Crystal	Symmetry	System	Functional	Result
NbW3S2Se6	Imm2	-	HSE06	electronic DOS in a window of about ±0.4 eV centered on the Fermi energy 0.273 states/eV per atom
sodium aurate	Cmcm	(100) facet, 9.0 Å film	HSE06	specific surface energy 0.2 J/m²